cyclo[C(CH3)CH2CH2CH2CH2CH2]* + * → cyclo[C(CH3)CH2CH2CH2CH2CH]* + H* over Mo(110) / RPBE//rev-vdW-DF2 (remark: not checked against measurements) / reaction energy for separately adsorbed reactants and products: -0.51 eV
HF* + * → F* + H* on Cu(111), with * a surface site / r²SCAN+rVV10//rev-vdW-DF2 (remark: not checked against measurements) / reaction energy for separately adsorbed reactants and products: -0.61 eV
amorphous SiO2 surface bearing 1.4 free OH groups per square nanometer, etch step (*O)3Si(OH) + HCl(g) → (*O)3SiCl + H2O(g) (HCl replacing OH), scission of the 1.62 Å bond at the Si with starting Si-O bonds of 1.62, 1.64, 1.64 and 1.66 Å, in-plane cell area 1.45 nm² / r²SCAN+rVV10 (remark: not checked against measurements; one patch of a glass that a learned potential made; one site of one small amorphous model; other bonds change too; the surface is metastable, as it has a lower form) / energy of the separated products relative to the separated reactants: 0.14 eV / energy of the adsorbed products relative to the separated reactants: -0.23 eV / E_des of the gaseous product: 0.37 eV
the reaction SiH4* → SiH3* + H* on W(110) / optB88-vdW//rev-vdW-DF2 (remark: not checked against measurements) / reaction energy for separately adsorbed reactants and products: -0.35 eV